Computed values

Task: estimate the a collision-limit estimate on r2SCAN-D4//PBE0-D3(BJ) result for the gas-phase reaction BBr3(NH3) → BBr3 + NH3 (remark: not checked against measurements).
Answer: log₁₀ of the upper-bound high-pressure-limit rate coefficient in s⁻¹ at 200 °C 6.1, log₁₀ of the upper-bound high-pressure-limit rate coefficient in s⁻¹ at 300 °C 8.1 and log₁₀ of the upper-bound high-pressure-limit rate coefficient in s⁻¹ at 400 °C 9.6

Task: estimate the r²SCAN result for P on Ge's site next to P on Ge's site in diamond-cubic Ge (Fd-3m) (in its lowest form at each charge) (remark: the pair may not be bound).
Answer: relaxation volume ΔV_rel of the +2 charge state, Fermi energy at the valence band edge -4.1 Å3, defect relaxation volume in charge state +2 at E_F = E_CBM 10.8 Å3, ∂E^f/∂ε_biax, (001) plane, tensile ε > 0, q = +2, E_F = VBM 24 meV/%, lowest slope of formation energy vs. tensile strain among defect orientations, uniaxial stress along [110], charge +2, Fermi level at the valence band maximum 11 meV/% and maximum strain derivative of the defect formation energy over orientations, uniaxial tension along [110], charge state +2, Fermi level at the VBM 12 meV/%